Computed values

[r²SCAN on HSE06 geometries] gallium nitride, As replacing N paired with a Ga vacancy, charge -2, spin 1/2, about Cs symmetry, nucleus: Ga with 4 N at 1.87 to 2.00 Å, 3.93 Å from the atom with the most spin, mean of 2 alike: nuclear quadrupole coupling constant (NQCC) of gallium-69 = -25.0 MHz, ∫(ρ↑ − ρ↓) dV over the atom's Voronoi cell = 0.002 electrons
[PBEsol on HSE06 geometries] InGaZnO4 [P2/m], interstitial O, Ga and Zn ordered in rows, charge -1, spin 1/2, about Cs symmetry, nucleus: Ga with 5 O at 1.82 to 2.09 Å, 3.35 Å from the atom with the most spin (remark: this charge is never the stable one; the state is in doubt): nuclear quadrupole coupling constant (NQCC) of gallium-69 = 15.3 MHz, ∫(ρ↑ − ρ↓) dV over the atom's Voronoi cell = -0.001 electrons
[DD-PBE0 on HSE06 geometries] β-gallium oxide, N interstitial defect, charge 0, spin 1/2, about C1 symmetry, nucleus: Ga with 1 N at 1.94 Å and 5 O at 1.95 to 2.15 Å, 1.94 Å from the atom with the most spin: nuclear quadrupole coupling constant (NQCC) of gallium-69 = -26.9 MHz, ∫(ρ↑ − ρ↓) dV over the atom's Voronoi cell = -0.002 electrons
[DD-PBE0 on HSE06 geometries] α-quartz SiO2 [P3221], Ga on Si's site next to P on Si's site, charge -1, spin 1/2, about C1 symmetry, nucleus: Ga with 4 O at 1.79 to 1.83 Å, part of the defect, 3.14 Å from the atom with the most spin (remark: this charge is never the stable one): nuclear quadrupole coupling constant (NQCC) of gallium-69 = 12.3 MHz, ∫(ρ↑ − ρ↓) dV over the atom's Voronoi cell = 0.000 electrons